When solid Fe(C16H28P)2 (C16H28P has SMILES CCCc1[p-]c(CCC)c(CCC)c1CCC) (molecular crystal, space group P21/c, 4 formula units per primitive cell, an ordered model of a disordered crystal) is calculated with rev-vdW-DF2, the mean Fe-P bond length is 2.297 Å, the mean Fe-C bond length is 2.070 Å, the shortest intermolecular H-H contact is 2.11 Å, the shortest intermolecular C-H contact is 2.79 Å and the shortest intermolecular P-H contact is 3.02 Å.
We ran HSE06 + transition-state theory with r2SCAN prefactors on single hydrogen atom at an oxygen vacancy site in amorphous In-Ga-Mg oxide, cation ratio In:Ga:Mg = 1:1:1 (mean over sites) (remark: a learned potential made the glass; not checked against measurements) and found that its log10 of the lowest-barrier hop's rate per second (charge +1, H moves among the metals, at 100 °C) is -9.5, its log10 of the lowest-barrier hop's rate per second (charge +1, H moves among the metals, at 250 °C) is -2.9 and its log10 of the lowest-barrier hop's rate per second (charge +1, H moves among the metals, at 400 °C) is 0.8.